r²SCAN gives defect complex of N_O and H near the interface of amorphous SiO<sub>2</sub> on amorphous InGaZnO<sub>4</sub> (6.5 Å into the amorphous InGaZnO4 from interface 1) (remark: one site in one model; not checked against measurements) a binding energy (positive if bound) relative to a free H atom (charge 0 before and after) of 4.35 eV and a binding energy (positive if bound) relative to a free H atom (Fermi level at the CBM of amorphous InGaZnO4) of 3.76 eV.